Calculated properties

[r²SCAN] intermetallic Ca₃Zn₃Ga₂ (Cmcm): bare conduction-electron plasma energy E_p = 3.55 eV, smallest principal value of unscreened ħω_p = 2.51 eV, energy of the lowest plasmon mode = 12.40 eV, plasmonic quality factor −ε_1/ε_2 at 633 nm = 0.46, fraction of incident sunlight absorbed by an opaque specimen = 38 %, luminous transmittance of a 10 nm thick film = 28 %
[r²SCAN] intermetallic YPd₄CuZn₂ (R3̄m): bare conduction-electron plasma energy E_p = 4.98 eV, smallest principal value of unscreened ħω_p = 3.82 eV, energy of the lowest plasmon mode = 11.15 eV, plasmonic quality factor −ε_1/ε_2 at 633 nm = 0.47, fraction of incident sunlight absorbed by an opaque specimen = 35 %, luminous transmittance of a 10 nm thick film = 31 %